{"formula": "non-crystalline In-Ga oxide of metal composition In:Ga = 1:5", "case": "Ga atom (neighbours O at 1.82, 1.91, 1.91, 1.95 and 1.96 Å; nearest metal Ga at 2.87 Å), pristine structure from quench run 5", "xc": "LAK ΔSCF on r2SCAN geometries", "remark": "not checked against measurements; a learned potential made the glass", "ΔBE(Ga 2p) relative to the Ga mean in the defect-free film [eV]": -0.41}
{"formula": "(2×1)-reconstructed Ge(100) carrying one H on every dimer atom", "case": "etch step (*Ge)2GeI2 + I(g) → (*Ge)GeI3 + *Ge• (I• breaking the Ge-Ge back bond; once the site has reacted with 1 HI), surface unit cell of 1.28 nm²", "xc": "r2SCAN+rVV10", "remark": "a structure isn't fully relaxed; its electronic state is in doubt; the saddle may be that of another motion; without the halogen atom's spin-orbit coupling", "change in zero-point energy from the separated reactants to the transition state [eV]": 0.00}
{"formula": "interstitial Rh in amorphous CaMgSi2O6", "case": "charge q = -1, E_F − E_VBM = E_g/2, mean of the per-cell minimum-energy sites", "xc": "HSE06 on r2SCAN geometries", "remark": "not checked against measurements; a learned potential made the glass", "E_sol (ref. free Rh atom) [eV]": -0.99}
{"formula": "aqueous oxidation of the Si-Si bond of SiH-Si at a corner of a ten-atom cage cut from silicon and capped with H, as on a (111) face (a cluster model of silicon) by H2SO5", "case": "one-step oxidation by 1 molar preassociated etchant with 3 added explicit waters", "xc": "ωB97M-V/SMD//B3LYP-D4", "remark": "this method missed its lab check", "gas-phase electronic energy component of the Gibbs free energy of activation at 25 °C [kJ/mol]": 187.6, "continuum solvation correction ΔΔG_solv to the free-energy barrier at 25 °C [kJ/mol]": -94.7, "ZPE contribution to ΔG‡ at 25 °C [kJ/mol]": -4.8, "thermal enthalpy correction to ΔG‡ (excluding ZPE) at 25 °C [kJ/mol]": 2.0, "ΔG‡ − ΔH‡ at 25 °C (entropic term, −TΔS‡) [kJ/mol]": 51.8}
{"formula": "a-SiO2 terminated by OH at an areal density of 4.1 nm⁻²", "case": "band of the C-C stretch of CH3 bonded to C (mixed with the N-C stretch of CH2 bonded to C and N; the lower in wavenumber of 2 such; 2 modes per cell) at the reacting site after the step O-H* + O-Hf(NEtMe)3* → (O)2Hf(NEtMe)2* + HNEtMe (earlier: Hf(NEtMe)4 binds at O-H and loses NEtMe as HNEtMe), 1.5 nm² supercell", "xc": "DFT-PBEsol", "remark": "not checked against measurements; one small patch, and a learned potential made the glass; the product may have lower forms", "integrated IR absorption intensity per cell, polarised along the surface normal [km/mol]": 36}
{"formula": "W(110) clean surface", "case": "reaction W(CO)5* → W(CO)4* + CO* (further dissociation; following W(CO)6 → W(CO)5* + CO*; the grafted W is bonded to four W of the surface), surface cell area 1.13 nm²", "xc": "r2SCAN+rVV10", "remark": "not checked against measurements", "ΔE‡ (from the start of the path) [eV]": 0.28, "reverse activation barrier E_a(rev) [eV]": 0.01}
{"formula": "amorphous Hf2Si2O5N2", "case": "one He atom, at one cell's bottleneck, in a ring of 2 Hf, 6 Si, 1 N and 7 O atoms, centred 1.97 Å from the nearest atom of the undisturbed glass, closest contact He to O 2.19 Å, at the transition state", "xc": "r2SCAN+rVV10", "remark": "a learned potential made the glass", "Bader charge on He [e]": -0.03, "max. atomic displ. (host atoms) [angstrom]": 0.25, "strain energy E_strain of the host glass [eV]": 0.14}
{"formula": "amorphous SiO2 with one OH group to six Si, containing one interstitial Ir atom", "case": "charge q = -1, E_F − E_VBM = E_g/2, mean of the per-cell minimum-energy sites", "xc": "PBEsol on r2SCAN geometries", "remark": "not checked against measurements; the glass is a bond-switching model", "solution energy referenced to bulk Ir [eV]": 4.95, "E_sol (ref. free Ir atom) [eV]": -3.42}
{"formula": "ZnO", "case": "Ir_Zn center, charge +1, spin 1, about Cs symmetry, nucleus: Zn with 4 O at 1.96 to 1.99 Å, 3.19 Å from the atom with the most spin, mean of 2 alike", "xc": "DFT-HSE06", "remark": "the isotropic part lacks core polarization", "⁶⁷Zn Fermi contact parameter a [MHz]": -2.41, "axial component (A∥ − A_iso)/2 of the ⁶⁷Zn hyperfine tensor [MHz]": -0.36}
{"formula": "non-crystalline In-Ga oxide of metal composition In:Ga = 1:1", "case": "O atom (bonded to 1 In and 2 Ga; 3.63 Å from the defect) at an O vacancy (charge 0; the missing O was bonded to 1 In and 2 Ga; nearest metals Ga at 1.4 Å, In at 1.9 Å, Ga at 2.2 Å, In at 3.6 Å and Ga at 3.7 Å)", "xc": "LAK on r2SCAN geometries", "remark": "such values missed their lab check; a learned potential made the glass", "¹⁷O quadrupolar coupling constant C_Q [MHz]": 4.22}
{"formula": "ligand dissociation Ir(CH3C(O)CHC(CH2)O)(CO)2* → Ir(CO)2* + CH3C(O)CHC(CH2)O* on the (100) facet of Ir", "xc": "harmonic transition-state theory on optB88-vdW//rev-vdW-DF2", "remark": "the same calculation in rev-vdW-DF2 missed its lab check on barriers; no saddle was found on the path", "log10 k_f(200 °C) in s⁻¹": 8.4, "log10 k_f(300 °C) in s⁻¹": 9.4, "log10 k_f(400 °C) in s⁻¹": 10.1, "log10 of the reverse rate constant in s⁻¹ at 300 °C, per site at unit coverages": 7.8}
{"formula": "thermal ALD of CuAl2 on Al-terminated θ-CuAl2(001) from Cu(hfac)(cod), then AlCl3, then H2", "case": "doses: 10 Pa for 2 s then 100 Pa for 10 s then 100 Pa for 10 s, with 5 s purges, cod: 1,5-cyclooctadiene, hfac: hexafluoroacetylacetonate", "xc": "a mean-field microkinetic model on rev-vdW-DF2 (worse than guessing on published processes)", "remark": "this model missed its lab check; the precursor already loosens a ligand as it lands; the model has no sink for the precursor's carbon, so any that stays limits growth; saturation is unsure, as dense layers rebuild the surface; no growth of CuAl2, with solid C favoured; that may be false, as this functional puts deposition too far uphill", "net GPC (Al, 100 °C) [atoms/nm²]": 0.00, "net GPC (Cu, 100 °C) [atoms/nm²]": 0.00}
{"formula": "perovskite CaTiO3 with 1 Bi_Ca and 1 Li_Ca substitutions in 8 formula units", "case": "lowest in energy of the configurations tested, no applied stress, space group Pm, referred to pseudocubic axes a ≤ b ≤ c", "xc": "DFT (LDA)", "remark": "not checked against measurements; the perovskite cell's tilts and polarity may come from its cation order; includes local shifts around the defects", "polar displacement parallel to a averaged over titanium sites [angstrom]": 0.000, "mean polar displacement Δ_Ti along b [angstrom]": 0.034, "polar displacement parallel to c averaged over titanium sites [angstrom]": 0.091}
{"formula": "the reaction SiCl2OH* → SiCl2* + OH* on Si-terminated Mo5Si3(110)", "xc": "harmonic transition-state theory on r2SCAN+rVV10//rev-vdW-DF2", "remark": "the same calculation in rev-vdW-DF2 missed its lab check on barriers", "log10 k_f(200 °C) in s⁻¹": 6.6, "log10 k_f(300 °C) in s⁻¹": 7.7, "log10 k_f(400 °C) in s⁻¹": 8.6, "log10 of the reverse rate constant in s⁻¹ at 300 °C, per site at unit coverages": 8.3}
{"formula": "monoclinic (P21/c) Hf0.5Zr0.5O2 with La on 6.25% of the cation sites and Ta on 6.25% of the cation sites", "case": "clamped to the polar phase's (001) plane at +2% biaxial strain, in its own lowest orientation, one quasi-random Hf14Zr14La2Ta2O64 cell", "xc": "DFT-PBEsol", "remark": "not checked against measurements", "theoretical E_g (counting any defect levels) [eV]": 3.53}
{"formula": "MgO", "case": "Au_Mg center, charge +3, atom: Mg with 6 O at 2.03 to 2.17 Å, 3.1 Å from the defect", "xc": "r2SCAN ΔSCF", "remark": "such values missed their lab check, which had only other elements; the frozen core may make Mg's shifts 10 to 20% too large", "ΔBE(Mg 2p) vs. defect-free bulk [eV]": 1.20, "initial-state Mg 2p binding-energy shift with respect to the pristine crystal [eV]": 1.24, "final-state contribution to the Mg 2p core-level shift relative to the perfect crystal [eV]": -0.04}
{"formula": "the reaction Ru(PhEt)(chd)* → Ru(cyclo[CH2CHCHCHCHCH])(PhEt)* + H* on Ru(10-15) precovered with 5.9 NH per nm²", "case": "1.69 nm² cell, PhEt: ethylbenzene, chd: 1,3-cyclohexadiene", "xc": "optB88-vdW//rev-vdW-DF2", "remark": "the same calculation in rev-vdW-DF2 missed its lab check on clean surfaces' barriers; a bond is so stretched that an adsorbate may be little more than its pieces; the layer rearranges into a higher form than its reference, and a lower one may exist; an adsorbate's ring lies on the surface, and has nearly left its metal; it may split as it lands; the barrier may be far too high, as the path may not begin at the reactant's lowest pose; the search may have missed a lower arrangement of the layer; the barrier may be too low, as DFT didn't follow the whole path", "intrinsic activation energy of the surface step, from the adsorbed reactant [eV]": 0.75}
{"formula": "bare (010) surface of NiSi (space group Pnma, b < a and b < c)", "case": "Si atom (bonded to 2 Cl, and to 2 Si of the surface) of intact adsorbed SiCl2, coverage = 0.89/nm2", "xc": "r2SCAN on r2SCAN+rVV10 geometries", "remark": "the thin slab distorts; the surface is metastable, as it has a lower form; at best metastable, as a reacted form is lower", "Bader charge on Si in the ground state [e]": 1.14, "Si Bader charge (core-hole state, incl. hole charge) [e]": 0.27, "adsorbate's uptake of Bader electrons in response to core ionisation (overstates the charge transfer)": 1.40}
{"formula": "hexagonal Ti", "sg": "#194", "case": "free-standing 0.51 nm thick (10-10) film, 4 atomic layers thick, outermost Ti layer on each side 0.85 Å from the subsurface layer before relaxation", "xc": "RPBE on rescaled r2SCAN geometries", "remark": "a lower magnetic state may have been missed; functionals differ widely on its moments", "largest atomic moment, m_max [μ_B]": 0.55, "minimum local magnetic moment (negative if antiparallel to the largest) [μ_B]": 0.05, "sum of local magnetic moments per 4-atom cell [μ_B]": 1.20}
{"formula": "the reaction Al(CH3)3Cl* + RuCl3* → Al(CH3)2Cl* + Ru(CH3)Cl3* on Al/Ru-terminated RuAl(110)", "xc": "rev-vdW-DF2", "remark": "this method puts whole depositions too far uphill", "reaction energy with each species adsorbed separately [eV]": -1.62}
{"formula": "AlAs", "case": "V_Al center, net spin moment: 1 μB for charge -2, 0 μB for charge -3", "xc": "DD-r2SCAN", "(-2/-3) defect level above the top of the valence band [eV]": 1.50, "(-2/-3) defect level below the bottom of the conduction band [eV]": 0.85}
{"formula": "aqueous cleavage of the Si-O bond of Si(OSiH3)2(O⁻)-OSiH3 (a cluster model of SiO2 in an alkali) by water (helped by H3PO4)", "case": "microsolvated by 3 extra waters, 1 mol/L etchant, associative route", "xc": "ωB97M-V/C-PCM//B3LYP-D4", "remark": "this method missed its lab check; in ωB97M-V/SMD it lies below a neighboring minimum, so is no barrier from that side", "first transition-state free energy referenced to the reactants at infinite separation (silicon–oxygen bond formation, 25 °C) [kJ/mol]": -18.7, "Gibbs free energy of TS3 (H transfer) relative to the separated reactants at 25 °C [kJ/mol]": -19.2}
{"formula": "hydroxylated α-Al2O3(0001) (15.3 bridging OH/nm²)", "case": "band of the bend of OH bonded to two Al (the 6th highest in wavenumber of 7 such; 3 modes per cell) at the reacting site before the step O-H* + (O)2MoF4* → (O)3MoF3* + HF (earlier: MoF6 binds at O-H and loses F as HF, then the grafted group loses F as HF to another O-H), 1.4 nm² supercell", "xc": "r2SCAN+rVV10", "remark": "such values missed their lab check in r2SCAN+rVV10; less sure, as it couples to atoms that were held", "ω_harm (lowest mode of the band) [cm^-1]": 657, "harmonic vibrational frequency of the band's highest mode [cm^-1]": 705, "harmonic frequency ω seen with the IR field perpendicular to the surface plane [cm^-1]": 664, "harmonic frequency for in-plane polarization [cm^-1]": 694}
{"formula": "amorphous multicomponent oxide with In, Ga and Zn cations in a mole ratio of 1:4:1", "case": "14 O atoms (those within 4 Å of the defect) at an O vacancy (charge +2; the missing O was bonded to 2 Ga and 1 Zn; nearest metals Ga at 1.9 Å, Zn at 2.1 Å, Ga at 2.6 Å, Ga at 3.4 Å and Ga at 3.4 Å)", "xc": "DFT-r2SCAN", "remark": "not checked against measurements; a learned potential made the glass; includes a lasting rearrangement of the glass; without the cell's charged background, about 0.2 eV higher per unit of positive charge", "site-averaged initial-state O 1s CLBE shift relative to the same sites without the defect [eV]": 0.12}
{"formula": "a shorted capacitor of polar (Pca21) ZrO2 (001) between Ti-ended TiN(111) electrodes", "case": "8 cation planes thick, rock-salt TiN strained to fit the film, abrupt single-domain model, polarization counted from cubic fluorite, with 1/2 N added for each outermost cation at its top interface, polarized toward the top interface", "xc": "TASK on r2SCAN+rVV10 geometries", "remark": "not checked against measurements", "out-of-plane internal field E_int in the film (positive if parallel to the polarization) [MV/cm]": -2.5}
{"formula": "Al2SiO5-on-GaN heterostructure with (0001) substrate orientation", "case": "Ga atom (bonded to 1 H at 1.83 Å and 4 N at 1.96 to 2.02 Å; bonded to the added H; 4.2 Å into the GaN from the interface at the N face (000-1) of GaN) at interstitial H (charge -1; 4.9 Å into the GaN from the interface at the N face (000-1) of GaN) in a stack", "xc": "r2SCAN ΔSCF on HSE06 geometries", "remark": "atoms' shifts narrowly missed their lab check; one small model of the interface", "E_B(Ga 2p) − ⟨E_B⟩(Ga 2p inside defect-free GaN) [eV]": -0.64}
{"formula": "free-standing 2H-MoSe2 monolayer with Pb at the Se site", "xc": "dielectric-dependent range-separated hybrid r2SCAN", "remark": "the defect holds the carrier little better than the perfect sheet does; such values missed their lab check", "(-1/-2) defect level above the top of the valence band [eV]": 2.53, "(-1/-2) defect level below the bottom of the conduction band [eV]": -0.09, "(-1/-2) charge transition level relative to the vacuum level [eV]": -3.46}
{"formula": "substitutional Ti on the Si site with added H near the Si4O5N2/Si(001) interface", "case": "at a depth of 3.1 Å in the Si from interface 1", "xc": "DFT-HSE06", "remark": "one site in one model; not checked against measurements", "passivation reaction energy referenced to molecular H2 (E_F at Si mid-gap, negative = exothermic) [eV]": 0.13}
{"formula": "4H-SiC(000-1) surface with each topmost C atom terminated by one H atom", "case": "etch step (*Si)3CH + CF3(g) → (*Si)3C• + CHF3(g) (CF3• taking H), 0.98 nm² supercell", "xc": "r2SCAN+rVV10", "remark": "not checked against measurements; on the hexagonally stacked one of this polytype's two terraces", "energy change on adsorption of the intact reactant (negative if bound) [eV]": -0.20, "reaction energy ΔE_r (free reactants → free products) [eV]": -0.25, "energy of reaction from infinitely separated reactants to surface-bound products prior to desorption [eV]": -0.54, "E_des of the gaseous product [eV]": 0.29}
{"formula": "InP:Al (F-43m, N_Al = 6.1×10²⁰ cm⁻³, 3.12% of In sites)", "case": "periodically arranged neutral impurities, cell dimensions from r2SCAN+rVV10 for the undoped crystal, no spin-orbit interaction", "xc": "TASK on r2SCAN geometries", "remark": "not checked against measurements", "number of free charge carriers in the host bands per impurity atom": 0.00}
{"formula": "the reaction Ti(CH3)Cl3* + H* → Ti(CH3)Cl2* + HCl* on Si-terminated C54-TiSi2(111) precovered with 17.6 H per nm²", "case": "1.36 nm² cell", "xc": "harmonic transition-state theory on RPBE//rev-vdW-DF2", "remark": "the surface itself rearranges; the layer rearranges into a higher form than its reference, and a lower one may exist; it may split as it lands; the layer has a lower arrangement that the search missed; the barrier may be far too high, as the path may not begin at the reactant's lowest pose; the search may have missed a lower arrangement of the layer; may include a further rebuilding of the surface; may be too fast, as any rise to the separated fragments isn't counted", "log10 of the forward rate constant in site⁻¹ s⁻¹ at 200 °C and unit coverages": -12.4, "log10 of the forward rate constant in site⁻¹ s⁻¹ at 300 °C and unit coverages": -7.7, "log10 of the forward rate constant in site⁻¹ s⁻¹ at 400 °C and unit coverages": -4.4}
{"formula": "bilayer of GaSe-type Ga2SSe (Se-Ga-Ga-S from the bottom) on SnS2 with its upper layer shifted 5/12 of the cell's long diagonal from AbC CaaC stacking", "case": "letters read from the bottom, capitals for anions, all layers strained to one lattice, AbC AbbA stacking at 1/3", "xc": "r2SCAN+rVV10", "remark": "not checked against measurements", "energy relative to AbC AbbA stacking [meV per unit cell]": 7.82, "distance from the top atomic plane of the lower layer to the bottom atomic plane of the upper layer [angstrom]": 3.259, "potential step (top vacuum minus bottom vacuum) [mV]": -172.7}